{"formula": "glassy InGaZnO4", "case": "O atom (bonded to 1 Ga and 3 Zn at 1.90 to 2.08 Å), defect-free, quenched sample 3", "xc": "HSE06 on r²SCAN geometries", "remark": "such values missed their lab check; a learned potential made the glass", "electric quadrupole coupling constant C_Q of the O-17 nucleus [MHz]": -3.42}
{"formula": "glassy In2O3", "case": "O atom (bonded to 3 In; 3.70 Å from the defect) at an O vacancy (charge 0; the missing O was bonded to 3 In; nearest metals In at 1.9 Å, In at 2.4 Å, In at 3.1 Å, In at 3.7 Å and In at 3.8 Å)", "xc": "LAK on r²SCAN geometries", "remark": "such values missed their lab check; a learned potential made the glass; the structure isn't a minimum in HSE06; it may ionize in a larger cell; includes a lasting rearrangement of the glass", "electric quadrupole coupling constant C_Q of the O-17 nucleus [MHz]": -4.33}
{"formula": "amorphous indium gallium zinc oxide with an atomic ratio of In:Ga:Zn = 4:2:3", "case": "O atom (bonded to 4 In; 3.10 Å from the defect) at interstitial H (charge -1; as H on metal; nearest metals Zn at 1.6 Å, In at 2.1 Å, In at 2.9 Å, In at 3.0 Å and In at 3.1 Å)", "xc": "LAK on r²SCAN geometries", "remark": "such values missed their lab check; a learned potential made the glass; usually not the lowest form at this charge", "electric quadrupole coupling constant C_Q of the O-17 nucleus [MHz]": -3.06}
{"formula": "amorphous indium gallium zinc oxide with an atomic ratio of In:Ga:Zn = 2:2:1", "case": "O atom (bonded to 2 In and 1 Ga; 1.78 Å from the defect) at interstitial H (charge -1; as a hydroxyl; nearest metals In at 2.6 Å, In at 2.8 Å, In at 2.9 Å, Ga at 3.0 Å and In at 3.1 Å)", "xc": "LAK on r²SCAN geometries", "remark": "such values missed their lab check; a learned potential made the glass; the structure isn't a minimum in HSE06; metals trap two of the electrons, and in HSE06 such forms are almost never as stable as charge +1; includes a lasting rearrangement of the glass", "electric quadrupole coupling constant C_Q of the O-17 nucleus [MHz]": -3.73}
{"formula": "amorphous indium gallium zinc oxide with an atomic ratio of In:Ga:Zn = 2:1:2", "case": "O atom (bonded to 2 In and 1 Zn; 2.92 Å from the defect) at interstitial H (charge -1; as H on metal; nearest metals In at 1.9 Å, In at 2.0 Å, Zn at 3.1 Å, Zn at 3.3 Å and Zn at 3.5 Å)", "xc": "r²SCAN", "remark": "such values missed their lab check; a learned potential made the glass; usually not the lowest form at this charge; includes a lasting rearrangement of the glass", "electric quadrupole coupling constant C_Q of the O-17 nucleus [MHz]": 3.80, "asymmetry parameter of the nuclear quadrupole interaction": 0.76}
{"formula": "amorphous indium gallium zinc oxide with an atomic ratio of In:Ga:Zn = 2:1:1", "case": "O atom (bonded to 2 In and 1 Ga; 2.66 Å from the defect) at an O vacancy (charge 0; the missing O was bonded to 2 In and 2 Zn; nearest metals Zn at 1.6 Å, Zn at 1.9 Å, In at 2.1 Å, In at 2.5 Å and Ga at 3.4 Å)", "xc": "HSE06 on r²SCAN geometries", "remark": "such values missed their lab check; a learned potential made the glass", "electric quadrupole coupling constant C_Q of the O-17 nucleus [MHz]": 6.04}
{"formula": "amorphous In-Ga-Zn oxide (In:Ga:Zn = 5:1:3)", "case": "O atom (bonded to 3 In and 1 Zn; 2.62 Å from the defect) at an O vacancy (charge 0; the missing O was bonded to 2 In, 1 Ga and 1 Zn; nearest metals Ga at 1.7 Å, Zn at 1.7 Å, In at 2.5 Å, In at 3.0 Å and Ga at 3.5 Å)", "xc": "HSE06 on r²SCAN geometries", "remark": "such values missed their lab check; a learned potential made the glass; the sign means little, as η is near 1", "electric quadrupole coupling constant C_Q of the O-17 nucleus [MHz]": -2.30}
{"formula": "amorphous In-Ga mixed oxide with a molar In-to-Ga ratio of 1:1", "case": "O atom (bonded to 3 In and 1 Ga at 1.90 to 2.29 Å), defect-free, quenched sample 1", "xc": "r²SCAN", "remark": "such values missed their lab check; a learned potential made the glass; the sign means little, as η is near 1", "electric quadrupole coupling constant C_Q of the O-17 nucleus [MHz]": 0.47, "asymmetry parameter of the nuclear quadrupole interaction": 0.99}
{"formula": "amorphous indium gallium zinc oxide with an atomic ratio of In:Ga:Zn = 10:1:1", "case": "O atom (bonded to 4 In; 2.82 Å from the defect) at interstitial H (charge +1; as a hydroxyl; nearest metals In at 2.5 Å, In at 2.6 Å, In at 2.8 Å, In at 2.9 Å and In at 2.9 Å)", "xc": "r²SCAN", "remark": "such values missed their lab check; a learned potential made the glass; the structure isn't a minimum in HSE06; includes a lasting rearrangement of the glass", "electric quadrupole coupling constant C_Q of the O-17 nucleus [MHz]": -2.65, "asymmetry parameter of the nuclear quadrupole interaction": 0.72}
{"formula": "amorphous In-Ga-Zn oxide (In:Ga:Zn = 1:1:2)", "case": "O atom (bonded to 2 In and 2 Zn at 2.03 to 2.11 Å), defect-free, quenched sample 1", "xc": "LAK on r²SCAN geometries", "remark": "such values missed their lab check; a learned potential made the glass", "electric quadrupole coupling constant C_Q of the O-17 nucleus [MHz]": -1.95}
{"formula": "amorphous In-Zn mixed oxide with a molar In-to-Zn ratio of 1:2", "case": "O atom (neighbours Zn at 2.03 Å (which has 5 O), In at 2.09 Å (3 O), In at 2.11 Å (5 O), Zn at 2.14 Å (4 O); 2.93 Å from the defect) at an O vacancy (charge 0; the missing O was bonded to 3 In and 1 Zn; nearest metals In at 1.2 Å, Zn at 2.1 Å, In at 2.3 Å, In at 3.1 Å and In at 3.2 Å)", "xc": "HSE06 on r²SCAN geometries", "remark": "such values missed their lab check; a learned potential made the glass; the structure isn't a minimum in HSE06; the sign means little, as η is near 1", "electric quadrupole coupling constant C_Q of the O-17 nucleus [MHz]": 2.91, "asymmetry parameter of the nuclear quadrupole interaction": 0.86}
{"formula": "amorphous indium gallium zinc oxide with an atomic ratio of In:Ga:Zn = 1:2:1", "case": "O atom (bonded to 1 Ga and 2 Zn at 1.84 to 1.97 Å), defect-free, quenched sample 2", "xc": "r²SCAN with semicore states", "remark": "such values missed their lab check; a learned potential made the glass", "electric quadrupole coupling constant C_Q of the O-17 nucleus [MHz]": 5.16}
{"formula": "amorphous indium gallium zinc oxide with an atomic ratio of In:Ga:Zn = 3:1:2", "case": "O atom (bonded to 2 In and 1 Ga; 3.08 Å from the defect) at interstitial H (charge +1; as a hydroxyl; nearest metals Zn at 2.4 Å, In at 2.5 Å, In at 2.7 Å, Ga at 3.0 Å and In at 3.0 Å)", "xc": "LAK on r²SCAN geometries", "remark": "such values missed their lab check; a learned potential made the glass", "electric quadrupole coupling constant C_Q of the O-17 nucleus [MHz]": 4.68}
{"formula": "amorphous indium gallium zinc oxide with an atomic ratio of In:Ga:Zn = 2:3:1", "case": "O atom (bonded to 2 Ga and 2 Zn; 2.64 Å from the defect) at interstitial H (charge -1; as H on metal; nearest metals Zn at 1.6 Å, Ga at 1.9 Å, Zn at 2.3 Å, Ga at 2.8 Å and Ga at 3.0 Å)", "xc": "r²SCAN", "remark": "such values missed their lab check; a learned potential made the glass; usually not the lowest form at this charge; the sign means little, as η is near 1", "electric quadrupole coupling constant C_Q of the O-17 nucleus [MHz]": -1.49, "asymmetry parameter of the nuclear quadrupole interaction": 0.96}
{"formula": "amorphous In-Ga-Zn oxide (In:Ga:Zn = 4:1:1)", "case": "O atom (bonded to 2 In and 2 Zn; 2.97 Å from the defect) at an O vacancy holding one H (charge +1; as H on metal; the missing O was bonded to 3 In and 1 Zn; nearest metals In at 2.0 Å, In at 2.2 Å, Zn at 2.3 Å, In at 2.4 Å and Zn at 3.2 Å)", "xc": "HSE06 on r²SCAN geometries", "remark": "such values missed their lab check; a learned potential made the glass", "electric quadrupole coupling constant C_Q of the O-17 nucleus [MHz]": 2.04}